We ran r2SCAN meta-GGA on orthorhombic Mn$_{3}$P$_{2}$Rh (Pmc2$_{1}$, orthorhombic) and found that its magnetisation is 0.63 T and its spin polarisation at Fermi level is 18 %.

When orthorhombic O$_{7}$ReY$_{3}$ (C222$_{1}$, orthorhombic) is calculated with r2SCAN meta-GGA, the energy of formation is -3.21 eV/atom.

When tetragonal La$_{4}$SrTe$_{5}$ (I4/mmm, tetragonal) is calculated with r²SCAN+rVV10, the wavelength (dip in reflectance) is 510 nm and the reflectance (dip in reflectance) is 10 %.

When orthorhombic GaIn$_{2}$Y$_{5}$ (Pbam, orthorhombic) is calculated with r2SCAN meta-GGA, the states at the Fermi level is 0.67 per eV per atom.

We ran HSE06 hybrid DFT on trigonal BaO$_{6}$PoTe (P312, trigonal) and found that its calculated band gap is 4.01 eV.

We ran r2SCAN meta-GGA on La4RhGe (C2/c) and found that its nearest neighbours (La–Rh) is 2.76 Å and its nearest neighbours (La–Ge) is 3.19 Å.

We ran r2SCAN meta-GGA on tetragonal Ba$_{2}$Pd$_{4}$Sn$_{3}$Zn (P$\bar{4}$m2, tetragonal) and found that its quadrupole coupling size (Zn) is 13.2 MHz and its highest NQR line (Zn) is 3.96 MHz.

We ran r²SCAN shifted to the HSE06 gap on tetragonal In$_{2}$S$_{4}$Zn (P$\bar{4}$2m, tetragonal) and found that its calculated onset above band gap is 0.04 eV, its onset of direct absorption at 10 per μm is 3.64 eV, its direct absorption at 589 nm is 0.00 per μm and its efficiency of an ideal solar cell 0.5 μm thick by direct absorption is 10.9 %.

We ran r2SCAN meta-GGA on tetragonal AsCuSiTi (P4/nmm, tetragonal) and found that its electrons per atom (filled shells, As 4s) is 1.6, its band centre from the Fermi level (filled shells, As 4s) is -12.08 eV, its electrons per atom (filled shells, As 4p) is 3.9 and its band centre from the Fermi level (filled shells, As 4p) is -4.29 eV.

We ran r2SCAN meta-GGA on monoclinic La$_{4}$PdS$_{7}$ (C2/m, monoclinic) and found that its reflectance (450 nm) is 28 %, its reflectance (550 nm) is 24 %, its reflectance (633 nm) is 23 % and its reflectance (650 nm) is 23 %.

We ran r²SCAN+rVV10 on monoclinic IO$_{4}$PbW (C2/m, monoclinic) and found that its electrons per atom (filled shells, O 2p) is 4.8, its band centre from the valence band top (filled shells, O 2p) is -2.63 eV, its electrons per atom (filled shells, I 5p) is 4.9 and its band centre from the valence band top (filled shells, I 5p) is -1.74 eV.

We ran r²SCAN+U on trigonal AsMnO$_{6}$Sr (P312, trigonal) and found that its site moments (Mn) is 2.42 μB and its site moments (O) is -0.12 μB.

When Mn2U (Fd-3m) is measured, the density is 12.57 g/cm³ (C15). When cubic Mn$_{2}$U (Fd$\bar{3}$m, cubic) is calculated with r2SCAN meta-GGA, the shear modulus is 65.9 GPa, the Young's modulus is 150 GPa, the Poisson ratio is 0.13, the density is 11.8 g/cm³, the hydrostatic bulk modulus is 68.1 GPa and the universal anisotropy index is 0.00.

We ran r2SCAN meta-GGA on tetragonal AgF$_{11}$Pt$_{2}$ (I4/mcm, tetragonal) and found that its nearest neighbours (Pt–F) is 1.85 Å and its nearest neighbours (Ag–F) is 2.45 Å.

We ran r2SCAN meta-GGA on monoclinic Ga$_{2}$MnPd$_{8}$ (C2/m, monoclinic) and found that its nearest neighbours (Pd–Ga) is 2.48 Å and its nearest neighbours (Mn–Pd) is 2.59 Å.

When monoclinic Cu$_{2}$Sc$_{3}$Zn$_{4}$ (C2/m, monoclinic) is calculated with r2SCAN meta-GGA, the energy of formation is -0.34 eV/atom.